Calculated properties

RPBE gives W substituting for Cu at the (211) twin boundary of θ-CuAl2 (solute coverage 1.36 atoms/nm²) (remark: not checked against measurements; may include another fault beside the boundary) a ΔE_seg, most stable site, referenced to the like site in bulk CuAl2 (negative for binding) of -0.58 eV.